DFT results

When WCl5 on fluorinated m-HfO2(001) (7.6 bridging F/nm²) (adsorbed as the whole molecule, 0.95 per square nanometre) is calculated with r²SCAN+rVV10 (remark: not checked against measurements; one of several forms of this termination; the surface is metastable, as it has a lower form), the energy of adsorption, negative when adsorption is favorable is -1.86 eV.
We ran vdW-DF2 on MeOH adsorbed on bare NiAl(110) (coverage 1.08 per nm², intact) (remark: the same calculation in r2SCAN+rVV10 missed its lab check) and found that its energy of adsorption, negative when adsorption is favorable is -0.54 eV.
When cyclo-CH2CH2CH2CHCH_ads at the Al/Sc-terminated Al3Sc(111) surface is calculated with rev-vdW-DF2 (remark: this method missed its lab check), the Ead (negative = bound) is -0.85 eV and the energy of formation from CH4(g) and H2(g) is 3.95 eV.
We ran RPBE on atomic N adsorbed on bare β-Mo2N(001) (coverage 0.69 per nm²) (remark: the same calculation in r2SCAN+rVV10 missed its lab check; the surface is metastable, as it has a lower form) and found that its energy of adsorption, negative when adsorption is favorable is -5.72 eV and its adsorption energy per half N2 molecule consumed, free N2 as reference is -0.65 eV.
When BH3 on acac-precovered Rh(111) (1.9 acac/nm²) (1.57 nm² cell, acac: acetylacetonate) is calculated with optB88-vdW//rev-vdW-DF2 (remark: the same calculation in rev-vdW-DF2 missed its lab check on clean surfaces), the Ead (negative = bound) is -2.36 eV.
When atomic F adsorbed on dried amorphous SiO2, with strained, exposed Si and 1.4 free OH per nm² (coverage of 0.69 × 10¹⁴ cm⁻²) is calculated with RPBE-D3//r²SCAN+rVV10 (remark: the same calculation in r2SCAN+rVV10 missed its lab check; one small patch, and a learned potential made the glass; the surface is metastable, as it has a lower form), the energy of adsorption, negative when adsorption is favorable is -3.03 eV and the adsorption energy per half F2 molecule consumed, free F2 as reference is -2.05 eV.
We ran r²SCAN+rVV10//rev-vdW-DF2 on adsorbed I atom on TiN(100) with mixed N–Ti termination (remark: the same calculation in rev-vdW-DF2 missed its lab check) and found that its Ead (negative = bound) is -3.23 eV and its energy of formation from HI(g) and H2(g) is -2.14 eV.
We ran HSE06-D3//r²SCAN+rVV10 on HBr adsorbed on a freestanding MoS2 monolayer with one S vacancy per 16 top-layer S sites (adsorbed as the whole molecule, 0.72 per square nanometre) (remark: not checked against measurements) and found that its energy of adsorption, negative when adsorption is favorable is -0.40 eV.
We ran r²SCAN+rVV10//rev-vdW-DF2 on MoCl5 adsorbed on Mo(110) precovered with 10.7 O per nm² (1.12 nm² cell) (remark: the same calculation in rev-vdW-DF2 missed its lab check on clean surfaces; the layer rearranges into a higher form than its reference, and a lower one may exist; it may split as it lands; the layer has a lower arrangement that the search missed) and found that its Ead (negative = bound) is -3.18 eV.
We ran HSE06-D3//r²SCAN+rVV10 on atomic S on hydroxylated m-ZrO2(-111) (4.5 bridging OH/nm²) (coverage of 0.75 × 10¹⁴ cm⁻²) (remark: not checked against measurements) and found that its energy of adsorption, negative when adsorption is favorable is -2.53 eV.
We ran rev-vdW-DF2//r²SCAN+rVV10 on (3-aminopropyl)triethoxysilane adsorbed on Si(100)-(2×1), with one OH and one H on each dimer, and every OH on the same side of the row (adsorbed as the whole molecule, 0.42 per square nanometre) (remark: not checked against measurements) and found that its energy of adsorption, negative when adsorption is favorable is -1.34 eV.
We ran RPBE-D3//r²SCAN+rVV10 on HCl on clean GaAs(110) (adsorbed as the whole molecule, 0.74 per square nanometre) (remark: the same calculation in r2SCAN+rVV10 missed its lab check; at best metastable, as a reacted form is lower in r2SCAN+rVV10) and found that its energy of adsorption, negative when adsorption is favorable is -0.22 eV.
When HfCl4 on clean hexagonal La2O3(0001) (adsorbed as the whole molecule, 0.83 per square nanometre) is calculated with RPA@PBEsol//r²SCAN+rVV10 (remark: not checked against measurements), the energy of adsorption, negative when adsorption is favorable is -2.70 eV.
When H2O on clean Ru(0001) (adsorbed as the whole molecule, 0.99 per square nanometre) is calculated with rev-vdW-DF2 (remark: the same calculation in r2SCAN+rVV10 missed its lab check), the energy of adsorption, negative when adsorption is favorable is -0.61 eV.
We ran rev-vdW-DF2//r²SCAN+rVV10 on SiHMe3 adsorbed on hydroxylated α-Al2O3(0001), with 15.3 bridging OH per nm² (adsorbed as the whole molecule, 0.73 per square nanometre) (remark: not checked against measurements) and found that its energy of adsorption, negative when adsorption is favorable is -0.39 eV.
We ran HSE06-D3//r²SCAN+rVV10 on fluorinated wz-ZnO(10-10) (11.9 F/nm²) with adsorbed HBr (adsorbed as the whole molecule, 0.75 per square nanometre) (remark: not checked against measurements; the surface is metastable, as it has a lower form; at best metastable, as a reacted form is lower in r2SCAN+rVV10) and found that its energy of adsorption, negative when adsorption is favorable is -0.38 eV.
We ran optB88-vdW//rev-vdW-DF2 on I2 adsorbed on Si-terminated tetragonal MoSi2(112) (remark: the same calculation in rev-vdW-DF2 missed its lab check) and found that its Ead (negative = bound) is -1.30 eV and its energy of formation from HI(g) and H2(g) is -1.34 eV.
When SiI3N(CH3)2 on the Si-terminated C49-TiSi2(021) surface (a < c < b) is calculated with rev-vdW-DF2 (remark: this method missed its lab check; some starts fell apart, so it may be short-lived), the Ead (negative = bound) is -0.91 eV and the formation energy with respect to gaseous CH4, NH3, SiH4, HI and H2 is -1.57 eV.
When O3 on clean Cu(111) (adsorbed as the whole molecule, 1.14 per square nanometre) is calculated with rev-vdW-DF2 (remark: the same calculation in r2SCAN+rVV10 missed its lab check; at best metastable, as a reacted form is lower in r2SCAN+rVV10), the energy of adsorption, negative when adsorption is favorable is -2.42 eV.
We ran rev-vdW-DF2 on cyclo[C(CH2CH3)CH2CH2CH2CH] adsorbed on Ir(211) (remark: this method missed its lab check) and found that its Ead (negative = bound) is -2.35 eV and its energy of formation from CH4(g) and H2(g) is 3.53 eV.
We ran r²SCAN+rVV10 on RuCp2 adsorbed on 4H-SiC(0001), with one H on each top Si atom (coverage 1.02 per nm², intact) (remark: not checked against measurements) and found that its energy of adsorption, negative when adsorption is favorable is -0.37 eV.
When thiophene adsorbed on amorphous Si3N4 with 4.3 NH2 and 4.3 NH per nm² (coverage 0.86 per nm², intact) is calculated with RPBE-D3//r²SCAN+rVV10 (remark: not checked against measurements; one small patch, and a learned potential made the glass; the surface is metastable, as it has a lower form), the energy of adsorption, negative when adsorption is favorable is -0.58 eV.
We ran vdW-DF2 on SiH4 adsorbed on bare cubic TaN(100), distorted (coverage 0.65 per nm², intact) (remark: the same calculation in r2SCAN+rVV10 missed its lab check; the clean slab has a lower form in this method; distant slab atoms move, so it may depend on the cell's size; the thin slab distorts; the surface is metastable, as it has a lower form; at best metastable, as a reacted form is lower in r2SCAN+rVV10) and found that its energy of adsorption, negative when adsorption is favorable is -0.29 eV.
When SiH3CH3 adsorbed on Si-terminated TiSi(210) (axes b < c < a) is calculated with r²SCAN+rVV10//rev-vdW-DF2 (remark: the same calculation in rev-vdW-DF2 missed its lab check), the Ead (negative = bound) is -1.23 eV and the energy of formation from CH4(g), SiH4(g) and H2(g) is -0.97 eV.
We ran rev-vdW-DF2 on (CH3)3CNH2 on Si-terminated Mo3Si(110) (remark: this method missed its lab check) and found that its Ead (negative = bound) is -1.25 eV and its energy of formation from CH4(g), NH3(g) and H2(g) is 1.35 eV.